Simulation summary

m-HfO2, Si substitutional on Hf adjacent to a Ti substitutional on Hf (Si_Hf–Ti_Hf), C1 geometry, q = 0
functional: PBEsol at r2SCAN's lattice
mean distance from Si to 3 O neighbours (for the defect's Si): 1.681 Å